Computed values

Compound, System, Functional, Remark, Quadrupole coupling C_Q of ⁶⁷Zn [MHz]
amorphous InGaZnO4, "Zn atom (bonded to 5 O; to 4 O without the defect; 3.70 Å from the defect) at interstitial H (charge -1; as H on metal; nearest metals In at 1.9 Å, Zn at 2.1 Å, Ga at 2.1 Å, Zn at 2.3 Å and In at 3.1 Å)", HSE06 on r2SCAN geometries, such values missed their lab check; a learned potential made the glass; usually not the lowest form at this charge, -24.1